Simulation summary

monoclinic Gd2O3 (C2/m), (20-1) surface, ending in O over O and 2 Gd
functional: r2SCAN meta-GGA
sphere-integrated magnetisation of the outermost gadolinium atoms: 6.83 Bohr magnetons

MgSi2B12 (Pnma, No. 62), P_Si, Wyckoff 4c, x = 0.42, y = 0.25, z = 0.1, in the chemical potential limit that most favors the defect
functional: r²SCAN with HSE06 band edges
formation energy (charge +1, Fermi level at VBM): -0.60 eV
formation energy (charge 0, Fermi level at VBM): 1.95 eV
formation energy (charge -1, Fermi level at VBM): 5.24 eV

akimotoite (MgSiO3), self-trapped hole (STH)
functional: r2SCAN meta-GGA
stabilisation energy of the self-trapped state: 0.93 eV
height of the level above the top of the valence band: 2.39 eV
lattice distortion energy: 1.46 eV
hopping energy barrier E_hop: 0.29 eV

kotoite-type Mg3B2O6, Li_Mg, position 2a, x/a = 0, y/b = 0, z/c = 0
functional: DD-RSH-CAM
remark: further charges may be stable
(0/−1) defect level above the top of the valence band: 2.78 eV
(0/−1) defect level below the bottom of the conduction band: 6.92 eV